First-principles data

* amorphous mixed oxide of indium, gallium and zinc in the atomic proportions 4:1:1, 13 O atoms (those within 4 Å of the defect) at an O vacancy holding one H (charge +1; as H on metal; the missing O was bonded to 4 In; nearest metals In at 2.1 Å, In at 2.3 Å, In at 2.5 Å, In at 2.6 Å and Ga at 3.3 Å): DFT (r2SCAN) (remark: not checked against measurements; a learned potential made the glass; without the cell's charged background, about 0.2 eV higher per unit of positive charge) mean O 1s ΔBE (initial state, same atoms, defective minus defect-free) 0.18 eV
* reaction Rh(acac)3* → Rh(CH3C(O)CC(CH3)O)(acac)2* + H* on Al/Rh-terminated RhAl(110), acac: acetylacetonate: r²SCAN+rVV10//rev-vdW-DF2 (remark: the same calculation in rev-vdW-DF2 missed its lab check; the barrier may be far too high, as the path may not begin at the reactant's lowest pose) E_TS − E_IS, with the adsorbed reactant as initial state 1.32 eV, E_TS − E(gas-phase reactant) -0.73 eV
* elementary step BHN(C(CH3)(NCH3))(CH3)* → BN(C(CH3)(NCH3))(CH3)* + H* on the (10-11) surface of ruthenium: rev-vdW-DF2 (remark: not checked against measurements) reaction energy at infinite separation of the adsorbed species -0.48 eV
* solid Mg2(NiPr2)2(tBu)2, molecular crystal, space group P21/c, 4 formula units per primitive cell: rev-vdW-DF2 volumetric mass density 1.025 g/cm³, unique-axis cell parameter 12.485 Å
* surface-hydroxylated m-ZrO2(-111) (4.5 OH_br/nm²), surface Zr atom (bonded to 6 O, and to Cl of the adsorbate; 1.6 Å below the adsorbate-free surface's top heavy atom; one of 2 alike) beside the adsorbed product of the step O-H* + BCl3 → O-BCl2* + HCl, 0.75 nm⁻² coverage: HSE06 ΔSCF on r²SCAN+rVV10 geometries (remark: its lab check passed, but had no case like this; its calibration, in a metal, may not carry over; the product may have lower forms; less sure for a transition metal in a compound) Zr 3d5/2 core-level binding energy (CLBE, from the surface's pre-adsorption vacuum level, aligned to one measured peak) 186.20 eV
* reaction Ni(dmap)2* → Ni(CH3N(CH3)CH2C(CH3)O)(dmap)* + H* on Ni(111), dmap: 1-dimethylamino-2-propoxide: optB88-vdW//rev-vdW-DF2 (remark: the same calculation in rev-vdW-DF2 missed its lab check) E_TS − E_IS, with the adsorbed reactant as initial state 0.86 eV, E_TS − E(gas-phase reactant) -1.66 eV
* wurtzite Al0.75Sc0.25N with Zn on 4.17% of the cation sites and Zr on 4.17% of the cation sites, stress-free, one quasi-random Al32Sc12Zr2Zn2N48 cell, lowest unconstrained path found for polarization reversal in 48 formula units: HSE06 on r²SCAN+rVV10 geometries calculated band gap E_g (at the transition state) 3.9 eV
* amorphous mixed oxide of indium, gallium and zinc in the atomic proportions 10:1:1, O atom (bonded to 2 In and 2 Zn; 3.43 Å from the defect) at an O vacancy (charge 0; the missing O was bonded to 4 In; nearest metals In at 1.7 Å, In at 2.0 Å, In at 2.5 Å, In at 2.9 Å and Zn at 3.7 Å): LAK on r²SCAN geometries (remark: such values missed their lab check; a learned potential made the glass) electric quadrupole coupling constant C_Q of the O-17 nucleus 1.64 MHz